Simulation summary

r2SCAN+rVV10 gives the reaction SnCl4 → SnCl3* + Cl* on clean Si(100)-p(2×2) with buckled dimers (1.18 nm² cell) (remark: not checked against measurements) a final-state energy with products adsorbed, relative to reactants at infinite separation of -3.25 eV.
HSE06-D3(BJ)//r2SCAN+rVV10 predicts that the reaction Br* + H* → HBr(g) (recombinative desorption) at two bonded surface atoms (Si-Br and Ge-H) on Si(110) surface with its remaining dangling bonds terminated by H (1.25 nm² cell) (remark: not checked against measurements) has an energy of reaction to the separated products of 2.77 eV, a ΔE(ads. products), pre-desorption reaction energy of 2.37 eV and a product desorption energy of 0.40 eV.